Relaxed structures from a DFT study of H on As's site in Ga7AlAs8 (F-43m)

They can include metastable forms and reference structures, such as a clean host or a free molecule. Learned potentials proposed many of the starting structures, and made any amorphous part.

A periodic cell (Al4As31Ga28H, charge -4), relaxed in DD-RSH-CAM:
64
Lattice="0 11.3396 0 -11.3396 0 0 0 0 11.3396" pbc="T T T"
Ga -2.801 2.835 0.016
Al -11.29 5.664 0.043
Ga -8.489 8.466 0.022
Al -5.629 11.286 0.049
As -4.094 9.847 1.276
As -7.076 1.393 1.419
As -1.366 1.389 1.368
As -9.891 4.203 1.432
As -4.239 4.285 1.395
As -7.022 7.076 1.417
As -1.386 7.121 1.36
As -9.927 9.93 1.373
Ga -2.846 0.002 2.762
Ga -5.64 2.834 2.814
Ga -0.019 2.799 2.837
Ga -8.476 5.668 2.825
Ga -2.771 5.709 2.789
Ga -11.281 8.456 2.812
Ga -5.586 8.587 2.756
Ga -8.523 11.3 2.824
As -4.251 7.085 4.222
As -7.099 9.883 4.234
As -1.397 9.917 4.218
As -9.954 1.364 4.285
As -4.246 1.399 4.258
As -7.073 4.232 4.265
As -1.421 4.242 4.259
As -9.89 7.059 4.292
Ga -5.717 11.323 5.641
Ga -8.523 2.808 5.682
Ga -2.809 2.806 5.686
Al -5.651 5.669 5.662
Ga -0.027 5.671 5.7
Ga -8.527 8.536 5.729
Ga -2.804 8.479 5.654
Al -11.328 11.249 5.731
As -4.29 9.91 7.028
As -7.121 1.379 7.116
As -1.414 1.362 7.123
As -9.942 4.222 7.115
As -4.25 4.24 7.086
As -7.072 7.065 7.09
As -1.368 7.14 7.116
As -10.029 9.797 7.21
Ga -5.695 2.837 8.511
Ga -8.512 5.663 8.534
Ga -2.847 5.73 8.491
Ga -5.616 8.451 8.54
Ga -8.592 11.299 8.532
Ga -2.913 11.323 8.505
Ga -11.318 2.764 8.577
Ga -0.334 8.721 8.949
H -2.474 10.184 9.546
As -4.289 1.438 9.944
As -7.09 4.244 9.942
As -1.398 4.278 9.92
As -9.922 7.083 9.925
As -7.068 9.911 9.927
As -10.027 1.274 10.041
As -4.088 7.212 9.997
Ga -2.131 8.934 10.907
Ga -0.363 10.906 11.105
Ga -5.594 5.733 11.24
Ga -8.526 2.764 11.296

A periodic cell (Al4As31Ga28H, charge -2), relaxed in HSE06 with forces of up to 0.14 eV/Å left:
64
Lattice="0 11.3396 0 -11.3396 0 0 0 0 11.3396" pbc="T T T"
Al -0.005 5.661 0.04
Ga -8.447 8.442 0.037
Al -5.677 11.322 0.018
As -1.367 1.203 1.219
As -7.104 1.41 1.412
As -9.917 4.214 1.41
As -4.213 4.228 1.406
As -7.018 7.041 1.444
As -1.424 7.063 1.438
As -9.942 9.832 1.382
As -4.24 9.916 1.404
Ga -0.027 2.733 2.742
Ga -2.836 0.011 2.792
Ga -5.661 2.831 2.816
Ga -8.49 5.636 2.833
Ga -2.803 5.647 2.849
Ga -5.619 8.511 2.832
Ga -8.565 11.322 2.779
Ga -11.319 8.428 2.851
As -9.959 1.386 4.244
As -4.237 1.429 4.249
As -7.121 9.911 4.198
As -1.409 9.911 4.232
As -7.071 4.238 4.265
As -1.397 4.218 4.269
As -9.893 7.046 4.294
As -4.223 7.072 4.279
Ga -5.726 0.016 5.6
Ga -8.538 2.833 5.653
Ga -2.812 2.821 5.703
Al -5.651 5.664 5.683
Ga -8.469 8.493 5.674
Ga -2.81 8.516 5.7
Al -0.011 11.304 5.684
Ga -0.011 5.711 5.756
As -4.342 9.928 7.004
As -7.091 1.445 7.07
As -1.439 1.36 7.123
As -9.952 4.218 7.124
As -4.208 4.293 7.109
As -7.065 7.069 7.109
As -9.87 9.932 7.067
As -1.342 7.272 7.253
Ga -8.506 0.038 8.507
Ga -5.688 2.892 8.489
Ga -8.526 5.671 8.511
Ga -2.799 5.75 8.541
Ga -5.63 8.492 8.535
Ga -2.976 11.327 8.471
Ga -11.33 2.749 8.564
Ga -11.252 8.884 8.832
H -2.402 10.268 9.487
As -4.331 1.448 9.909
As -1.406 4.243 9.93
As -7.096 4.274 9.938
As -7.086 9.913 9.924
As -10.026 1.248 10.007
As -9.919 7.084 9.962
As -4.106 7.228 9.995
Ga -0.225 10.578 10.937
Ga -8.546 2.777 11.294
Ga -2.813 2.769 11.324
Ga -5.571 5.709 11.301
Ga -2.46 8.875 11.256

A periodic cell (Al4As31Ga28H, charge -2), relaxed in r2SCAN:
64
Lattice="0 11.3396 0 -11.3396 0 0 0 0 11.3396" pbc="T T T"
Ga -2.807 2.768 0.009
Al -0.006 5.653 0.025
Ga -8.458 8.433 0.047
Ga -2.497 8.837 0.041
Al -5.683 11.318 0.008
As -1.359 1.203 1.222
As -7.116 1.408 1.397
As -9.925 4.212 1.408
As -4.225 4.231 1.412
As -9.977 9.827 1.36
As -4.253 9.936 1.438
As -7.02 7.041 1.452
As -1.413 7.055 1.456
Ga -0.052 2.731 2.729
Ga -2.832 0.05 2.805
Ga -5.678 2.827 2.813
Ga -8.497 5.631 2.833
Ga -5.629 8.508 2.847
Ga -8.584 11.315 2.758
Ga -2.822 5.651 2.855
Ga -11.304 8.431 2.869
As -9.965 1.39 4.228
As -7.128 9.916 4.195
As -1.415 9.916 4.23
As -4.254 1.44 4.262
As -7.076 4.239 4.268
As -1.396 4.239 4.257
As -9.89 7.041 4.304
As -4.226 7.08 4.292
Ga -5.733 0.016 5.615
Ga -8.544 2.828 5.65
Ga -2.826 2.863 5.683
Al -5.656 5.668 5.693
Ga -8.464 8.494 5.675
Ga -2.801 8.524 5.711
Al -0.019 11.315 5.672
Ga -0.015 5.705 5.76
As -4.326 9.942 7.024
As -7.098 1.446 7.081
As -1.434 1.419 7.075
As -9.949 4.215 7.124
As -4.211 4.308 7.126
As -7.058 7.08 7.124
As -9.86 9.945 7.051
As -1.328 7.263 7.246
Ga -2.947 0.052 8.432
Ga -8.53 0.058 8.526
Ga -5.681 2.883 8.498
Ga -8.499 5.642 8.513
Ga -11.315 2.741 8.571
Ga -2.785 5.763 8.553
Ga -5.625 8.511 8.55
Ga -11.185 8.829 8.785
H -2.133 10.429 9.348
As -4.314 1.44 9.914
As -1.411 4.235 9.928
As -7.106 9.912 9.927
As -10.09 1.196 10.038
As -7.085 4.257 9.952
As -9.891 7.048 9.951
As -4.092 7.249 10.008
Ga -0.363 10.34 10.873
Ga -8.584 2.755 11.273
Ga -5.569 5.717 11.309

A periodic cell (Al4As31Ga28H, charge +2), relaxed in HSE06:
64
Lattice="0 11.3396 0 -11.3396 0 0 0 0 11.3396" pbc="T T T"
Ga -8.484 2.854 0.013
Ga -5.649 5.688 0.004
Al -0.03 5.653 0.035
Al -5.68 11.309 0.028
Ga -11.074 0.264 0.286
As -7.082 1.418 1.414
As -9.915 4.257 1.418
As -4.252 4.256 1.418
As -7.078 7.087 1.418
As -1.431 7.105 1.396
As -4.222 9.903 1.38
As -1.472 1.437 1.45
As -9.903 9.866 1.451
Ga -8.489 0.017 2.849
Ga -5.673 2.842 2.83
Ga -11.321 2.853 2.848
Ga -8.493 5.669 2.833
Ga -2.841 5.693 2.817
Ga -5.64 8.501 2.811
Ga -0.029 8.468 2.848
Ga -2.873 11.309 2.84
As -4.26 1.42 4.245
As -7.082 4.256 4.247
As -1.422 4.268 4.233
As -9.919 7.081 4.248
As -7.077 9.913 4.23
As -1.416 9.929 4.233
As -9.927 1.414 4.26
As -4.26 7.081 4.253
Ga -5.693 0.011 5.644
Ga -2.851 2.864 5.636
Ga -8.484 8.492 5.644
Ga -2.827 8.515 5.62
Al -0.015 11.328 5.641
Ga -8.5 2.842 5.654
Ga -11.328 5.655 5.652
Al -5.677 5.67 5.665
As -7.089 1.426 7.078
As -1.384 1.449 7.057
As -9.917 4.25 7.081
As -4.257 4.258 7.079
As -7.084 7.09 7.084
As -1.474 7.055 7.067
As -4.286 9.874 7.064
As -9.899 9.96 7.066
Ga -3.125 0.278 8.228
Ga -11.072 8.216 8.239
Ga -5.69 2.86 8.491
Ga -0.008 2.872 8.511
Ga -8.488 5.658 8.491
Ga -2.875 5.659 8.53
Ga -5.679 8.473 8.534
Ga -8.467 11.334 8.507
As -9.902 1.435 9.883
As -7.079 4.269 9.93
As -1.416 4.272 9.913
As -4.228 7.113 9.941
As -7.072 9.927 9.916
As -4.289 1.436 9.972
As -9.908 7.052 9.981
H -1.8 9.467 10.355
Ga -2.825 2.879 11.324
Ga -8.458 8.511 11.33
Ga -2.751 8.567 11.269

A periodic cell (Al4As31Ga28H, charge -2), relaxed in DD-RSH-CAM with forces of up to 0.17 eV/Å left:
64
Lattice="0 11.3396 0 -11.3396 0 0 0 0 11.3396" pbc="T T T"
Ga -2.797 2.763 0.015
Al -0.003 5.653 0.033
Ga -8.468 8.438 0.049
Ga -2.507 8.833 0.016
Al -5.683 11.316 0.011
As -1.337 1.195 1.21
As -9.998 9.85 1.338
As -7.116 1.409 1.395
As -9.924 4.208 1.409
As -4.219 4.232 1.406
As -7.019 7.042 1.445
As -1.418 7.057 1.448
As -4.251 9.935 1.434
Ga -0.057 2.73 2.728
Ga -2.825 0.058 2.795
Ga -5.675 2.83 2.81
Ga -8.497 5.634 2.83
Ga -5.631 8.508 2.846
Ga -8.591 11.315 2.751
Ga -2.817 5.648 2.855
Ga -11.299 8.434 2.857
As -9.97 1.387 4.23
As -7.131 9.921 4.193
As -1.414 9.915 4.221
As -4.251 1.442 4.258
As -7.074 4.241 4.269
As -1.385 4.239 4.26
As -9.895 7.037 4.303
As -4.222 7.081 4.293
Ga -5.73 0.018 5.615
Ga -8.544 2.826 5.652
Ga -2.821 2.862 5.682
Al -5.656 5.671 5.691
Ga -8.467 8.493 5.672
Ga -2.795 8.524 5.714
Al -0.019 11.308 5.671
Ga -0.018 5.709 5.766
As -4.32 9.944 7.029
As -7.1 1.441 7.085
As -1.421 1.416 7.075
As -9.953 4.212 7.124
As -4.213 4.309 7.121
As -7.056 7.08 7.121
As -9.863 9.944 7.053
As -1.325 7.268 7.256
Ga -2.93 0.049 8.445
Ga -8.54 0.062 8.536
Ga -5.682 2.882 8.499
Ga -8.502 5.642 8.511
Ga -11.313 2.741 8.581
Ga -2.785 5.76 8.551
Ga -5.621 8.508 8.554
Ga -11.204 8.829 8.788
H -2.126 10.408 9.395
As -4.313 1.438 9.921
As -1.407 4.242 9.935
As -7.105 9.914 9.929
As -7.087 4.258 9.953
As -9.901 7.046 9.95
As -4.088 7.245 10.012
As -10.099 1.197 10.055
Ga -0.382 10.357 10.855
Ga -8.584 2.753 11.269
Ga -5.568 5.714 11.304

A periodic cell (Al4As31Ga28H, charge +2), relaxed in r2SCAN:
64
Lattice="0 11.3396 0 -11.3396 0 0 0 0 11.3396" pbc="T T T"
Ga -8.487 2.852 0.017
Ga -5.69 5.649 0.019
Ga -11.081 0.239 0.229
Ga -3.13 8.204 0.294
As -7.079 1.416 1.415
As -1.455 1.427 1.43
As -4.254 4.244 1.419
As -9.923 4.259 1.414
As -7.096 7.083 1.418
As -1.375 7.061 1.448
As -9.904 9.88 1.443
As -4.287 9.953 1.453
Ga -8.489 0.022 2.85
Ga -11.315 2.85 2.848
Ga -5.678 2.84 2.837
Ga -8.504 5.664 2.838
Ga -2.857 5.654 2.854
Ga -5.698 8.48 2.866
Ga -0.012 8.516 2.884
Ga -2.827 11.326 2.873
As -4.255 1.42 4.247
As -9.924 1.415 4.26
As -7.088 4.254 4.252
As -1.413 4.263 4.257
As -9.92 7.082 4.256
As -4.265 7.072 4.265
As -7.101 9.915 4.263
As -1.423 9.923 4.278
Ga -5.685 0.015 5.653
Ga -8.503 2.841 5.66
Ga -2.848 2.852 5.653
Ga -11.335 5.688 5.685
Al -5.682 5.659 5.676
Ga -8.519 8.499 5.685
Ga -2.828 8.474 5.659
Al -11.316 11.322 5.666
As -7.089 1.423 7.081
As -1.369 1.448 7.059
As -9.913 4.265 7.08
As -4.251 4.257 7.086
As -7.091 7.085 7.085
As -1.406 7.119 7.109
As -9.937 9.913 7.095
As -4.279 9.879 7.069
Ga -3.065 0.243 8.245
Ga -5.681 2.851 8.487
Ga -0.004 2.887 8.506
Ga -8.526 5.701 8.502
Ga -2.813 5.665 8.476
Ga -5.721 8.514 8.515
Ga -8.501 11.325 8.469
Ga -0.05 8.588 8.555
H -0.972 9.543 9.452
As -9.896 1.448 9.874
As -7.098 4.265 9.916
As -1.419 4.271 9.922
As -9.959 7.115 9.918
As -4.285 7.056 9.879
As -7.114 9.925 9.922
As -4.272 1.418 9.963
Ga -2.829 2.867 11.324
Al -11.323 5.663 11.324
Ga -8.502 8.479 11.32
Al -5.708 11.318 11.334

A periodic cell (Al4As31Ga28H, charge -2), relaxed in r2SCAN with forces of up to 0.15 eV/Å left:
64
Lattice="0 11.3396 0 -11.3396 0 0 0 0 11.3396" pbc="T T T"
Al -0.004 5.661 0.041
Ga -8.44 8.437 0.04
Al -5.676 11.319 0.021
As -1.369 1.208 1.23
As -7.102 1.411 1.412
As -9.916 4.213 1.41
As -4.218 4.232 1.408
As -7.012 7.038 1.447
As -1.424 7.075 1.428
As -9.937 9.83 1.382
As -4.232 9.912 1.399
Ga -2.84 0.007 2.793
Ga -0.023 2.738 2.751
Ga -5.663 2.833 2.82
Ga -8.49 5.637 2.833
Ga -2.8 5.658 2.838
Ga -11.321 8.433 2.849
Ga -5.613 8.512 2.831
Ga -8.563 11.324 2.778
As -9.958 1.384 4.247
As -7.12 9.909 4.195
As -1.413 9.91 4.234
As -4.239 1.428 4.251
As -7.075 4.239 4.267
As -1.404 4.225 4.267
As -9.891 7.055 4.291
As -4.223 7.068 4.276
Ga -5.727 0.013 5.601
Ga -8.537 2.833 5.656
Ga -2.813 2.825 5.702
Al -5.652 5.665 5.684
Ga -0.003 5.712 5.748
Ga -8.468 8.499 5.676
Ga -2.811 8.509 5.698
Al -0.014 11.304 5.686
As -4.336 9.931 7.002
As -7.086 1.447 7.071
As -1.447 1.357 7.125
As -9.953 4.218 7.125
As -4.21 4.292 7.109
As -7.063 7.075 7.111
As -9.873 9.931 7.071
As -1.343 7.264 7.25
Ga -8.501 0.037 8.502
Ga -5.684 2.893 8.493
Ga -8.521 5.671 8.508
Ga -2.796 5.742 8.54
Ga -5.628 8.501 8.533
Ga -2.979 11.327 8.48
Ga -11.337 2.751 8.562
Ga -11.247 8.873 8.835
H -2.425 10.262 9.5
As -4.332 1.448 9.914
As -1.409 4.24 9.936
As -7.1 4.27 9.939
As -7.087 9.913 9.925
As -10.026 1.246 9.997
As -9.911 7.078 9.966
As -4.107 7.225 9.985
Ga -0.222 10.579 10.935
Ga -2.462 8.878 11.236
Ga -8.549 2.771 11.293
Ga -2.817 2.769 11.331
Ga -5.572 5.71 11.293

A periodic cell (Al4As31Ga28H, charge +1, net moment 1 μB), relaxed in DD-RSH-CAM:
64
Lattice="0 11.3396 0 -11.3396 0 0 0 0 11.3396" pbc="T T T"
Ga -8.513 2.831 0
Al -0.019 5.678 0.007
Al -5.711 11.291 0.029
Ga -11.172 0.137 0.179
As -7.102 1.402 1.41
As -1.477 1.397 1.424
As -9.947 4.246 1.398
As -4.268 4.237 1.42
As -7.094 7.061 1.419
As -1.444 7.095 1.385
As -9.927 9.846 1.438
As -4.281 9.908 1.423
Ga -5.69 2.824 2.837
Ga -0.002 2.836 2.839
Ga -8.523 5.649 2.83
Ga -2.848 5.669 2.821
Ga -5.681 8.478 2.838
Ga -8.512 11.336 2.844
Ga -0.052 8.459 2.853
Ga -2.878 11.298 2.854
As -9.947 1.4 4.255
As -4.265 1.408 4.256
As -7.098 4.247 4.253
As -1.425 4.258 4.259
As -9.936 7.068 4.251
As -4.276 7.053 4.258
As -7.105 9.896 4.253
As -1.434 9.91 4.261
Ga -8.518 2.826 5.659
Ga -2.849 2.836 5.66
Al -5.684 5.643 5.678
Ga -0.011 5.681 5.698
Ga -8.512 8.477 5.667
Ga -2.831 8.459 5.654
Al -11.334 11.298 5.655
Ga -5.696 11.333 5.657
As -7.096 1.413 7.082
As -1.384 1.4 7.075
As -9.936 4.236 7.086
As -4.252 4.251 7.092
As -7.093 7.064 7.083
As -1.411 7.126 7.132
As -4.291 9.847 7.076
As -9.921 9.907 7.064
Ga -3.057 0.17 8.303
Ga -5.688 2.841 8.494
Ga -0.027 2.856 8.519
Ga -8.544 5.68 8.501
Ga -2.85 5.692 8.506
Ga -5.703 8.46 8.544
Ga -8.499 11.305 8.473
Ga -0.036 8.627 8.553
H -0.903 9.687 9.457
As -9.931 1.398 9.878
As -7.11 4.255 9.917
As -1.431 4.272 9.925
As -9.98 7.104 9.916
As -4.234 7.105 9.944
As -7.109 9.909 9.929
As -4.29 1.396 9.977
Ga -2.839 2.856 11.327
Ga -5.667 5.664 11.336
Ga -8.506 8.455 11.32
Ga -2.784 8.613 11.285

A periodic cell (Al4As31Ga28H, charge +2), relaxed in r2SCAN:
64
Lattice="0 11.3396 0 -11.3396 0 0 0 0 11.3396" pbc="T T T"
Ga -8.483 2.855 0.006
Ga -5.652 5.69 0.004
Al -0.033 5.652 0.034
Al -5.683 11.306 0.03
Ga -11.078 0.261 0.278
As -7.084 1.42 1.413
As -1.468 1.437 1.446
As -9.917 4.253 1.416
As -4.255 4.257 1.419
As -7.082 7.088 1.419
As -1.435 7.101 1.397
As -9.904 9.871 1.447
As -4.225 9.906 1.386
Ga -8.487 0.018 2.849
Ga -5.672 2.842 2.83
Ga -11.32 2.851 2.848
Ga -8.499 5.672 2.83
Ga -2.844 5.692 2.82
Ga -5.641 8.501 2.811
Ga -0.031 8.47 2.839
Ga -2.867 11.31 2.838
As -4.255 1.419 4.245
As -7.084 4.26 4.242
As -1.422 4.267 4.233
As -9.922 7.086 4.248
As -7.071 9.916 4.232
As -1.415 9.924 4.232
As -9.926 1.413 4.261
As -4.267 7.077 4.255
Ga -5.686 0.011 5.648
Ga -2.841 2.86 5.641
Ga -8.481 8.499 5.643
Ga -2.83 8.511 5.614
Al -0.014 11.325 5.641
Ga -8.498 2.844 5.651
Ga -11.329 5.657 5.65
Al -5.678 5.665 5.671
As -7.09 1.426 7.078
As -1.378 1.445 7.065
As -9.913 4.255 7.079
As -4.25 4.255 7.082
As -7.086 7.092 7.084
As -1.47 7.059 7.067
As -4.28 9.874 7.067
As -9.898 9.958 7.067
Ga -3.113 0.271 8.239
Ga -11.074 8.223 8.242
Ga -5.682 2.855 8.491
Ga -0.005 2.881 8.509
Ga -8.485 5.66 8.493
Ga -2.871 5.666 8.53
Ga -5.679 8.478 8.531
Ga -8.467 11.336 8.507
As -9.905 1.437 9.883
As -7.073 4.267 9.929
As -1.42 4.27 9.915
As -4.233 7.112 9.94
As -7.074 9.925 9.915
As -4.288 1.43 9.975
As -9.911 7.052 9.978
H -1.817 9.465 10.35
Ga -2.83 2.881 11.326
Ga -8.459 8.511 11.326
Ga -2.763 8.564 11.275

A periodic cell (Al4As31Ga28H, charge -1, atomic moments summing to 0.6 μB), relaxed in r2SCAN with forces of up to 0.15 eV/Å left:
64
Lattice="0 11.3396 0 -11.3396 0 0 0 0 11.3396" pbc="T T T"
Ga -2.89 2.896 0.032
Al -0.006 5.648 0.014
As -10.116 10.009 1.218
As -4.174 9.892 1.323
As -7.094 1.398 1.404
As -1.443 1.44 1.372
As -9.915 4.236 1.42
As -4.297 4.31 1.448
As -7.117 7.14 1.41
As -1.426 7.066 1.415
Ga -5.679 2.825 2.835
Ga 0 2.816 2.823
Ga -8.51 5.692 2.825
Ga -0.003 8.537 2.765
Ga -5.643 8.551 2.797
Ga -8.585 11.328 2.756
Ga -2.833 11.335 2.79
Ga -2.845 5.704 2.858
As -4.251 1.393 4.247
As -1.426 4.246 4.243
As -7.092 4.262 4.243
As -9.929 7.132 4.227
As -7.09 9.942 4.238
As -1.417 9.929 4.235
As -9.945 1.385 4.255
As -4.266 7.132 4.273
Ga -8.501 2.821 5.649
Ga -11.337 5.693 5.638
Ga -2.837 2.823 5.665
Al -5.678 5.687 5.667
Ga -8.524 8.543 5.68
Ga -2.836 8.547 5.705
Ga -5.606 11.322 5.735
Al -0.014 11.319 5.701
As -9.894 4.295 7.047
As -7.094 1.395 7.091
As -1.406 1.434 7.098
As -4.265 4.243 7.071
As -7.071 7.13 7.081
As -1.428 7.079 7.079
As -10.005 9.87 7.156
As -4.069 10.004 7.264
Ga -5.664 2.819 8.497
Ga -11.308 2.881 8.455
Ga -8.487 5.698 8.492
Ga -2.853 5.665 8.493
Ga -5.619 8.54 8.501
Ga -8.549 11.328 8.499
Ga -0.163 8.507 8.664
Ga -2.435 0.042 8.882
As -9.961 1.426 9.901
As -4.231 1.431 9.94
As -7.095 4.243 9.917
As -1.426 4.252 9.913
As -9.935 7.063 9.931
As -4.264 7.072 9.926
As -7.092 9.929 9.915
H -1.472 8.802 9.969
Ga -0.413 0.027 10.916
Ga -2.677 8.495 11.176
Ga -8.516 2.816 11.326
Ga -5.71 5.699 11.336
Ga -8.568 8.545 11.326
Al -5.65 11.33 11.33

A periodic cell (Al4As31Ga28H, charge -1, atomic moments summing to 0.6 μB), relaxed in r2SCAN:
64
Lattice="0 11.3396 0 -11.3396 0 0 0 0 11.3396" pbc="T T T"
Al -0.008 5.68 0.003
Ga -8.437 8.449 0.033
Al -5.698 11.333 0.02
As -1.331 1.224 1.219
As -1.44 7.15 1.341
As -7.1 1.426 1.428
As -9.931 4.24 1.408
As -4.198 4.223 1.412
As -7.027 7.045 1.45
As -9.893 9.887 1.378
As -4.259 9.917 1.402
Ga -8.526 0.004 2.825
Ga -5.65 2.837 2.828
Ga -0.006 2.753 2.758
Ga -8.508 5.658 2.836
Ga -2.79 5.687 2.811
Ga -11.337 8.497 2.797
Ga -5.623 8.496 2.847
Ga -2.801 11.337 2.768
As -4.216 1.408 4.224
As -7.078 4.248 4.249
As -7.095 9.907 4.229
As -1.408 9.919 4.231
As -9.959 1.391 4.264
As -1.393 4.24 4.251
As -9.932 7.085 4.252
As -4.207 7.073 4.274
Ga -5.661 0.004 5.625
Ga -8.519 2.838 5.648
Ga -2.801 2.802 5.683
Al -5.648 5.658 5.666
Ga -0.01 5.736 5.737
Ga -8.509 8.502 5.669
Ga -2.79 8.504 5.702
Al -0.021 11.314 5.706
As -7.053 1.443 7.048
As -9.947 4.237 7.093
As -4.208 4.265 7.083
As -7.096 7.062 7.068
As -9.906 9.924 7.1
As -4.284 9.902 7.058
As -1.469 1.324 7.166
As -1.334 7.273 7.264
Ga -8.464 0.026 8.456
Ga -0.01 2.785 8.507
Ga -5.655 2.861 8.489
Ga -8.525 5.673 8.496
Ga -2.799 5.721 8.497
Ga -5.685 8.482 8.489
Ga -2.909 11.206 8.636
Ga -11.283 8.895 8.898
As -9.907 1.38 9.907
As -4.3 1.427 9.945
As -7.094 4.258 9.923
As -1.409 4.251 9.912
As -4.261 7.088 9.917
As -7.086 9.915 9.913
H -2.57 9.955 9.879
As -9.905 7.099 9.956
Ga -11.297 10.924 10.923
Ga -2.813 8.666 11.166
Ga -8.514 2.823 11.328
Ga -2.791 2.778 11.327
Ga -5.631 5.643 11.338
